At the HSE level, intermetallic TiRu5 [P-62m, No. 189] shows a formation enthalpy of -0.1 eV per atom. According to PET-OMat-S (machine-learned potential), In2Ga4P3Sb3 [P3m1] has a formation enthalpy of -0.2 eV per atom. In the lab, Ta2C (P-3m1) shows a formation enthalpy of -203 kJ/mol (298 K). At the BEEF-vdW level, α-Ta2C [P-3m1] shows a formation enthalpy of -0.6 eV per atom. At the MACE-MPA-0 (machine-learned potential) level, Nb5Pt [Cmmm] shows a formation enthalpy of -0.3 eV per atom. At the r²SCAN level, Ga2Sc2AlN5 (gallium scandium aluminum nitride) [R3m, No. 160] shows a formation enthalpy of -1.2 eV per atom. At the HSE level, half-Heusler TiPdGe shows a formation enthalpy of -0.7 eV per atom. At the r2SCAN+SOC level, Lu6WS12 [R-3] (remark: doubtful: it includes the strain energy of another functional's geometry) shows a formation enthalpy of -1.8 eV per atom. According to BEEF-vdW, Co3InN [Pm-3m] has a formation enthalpy of 0.0 eV per atom.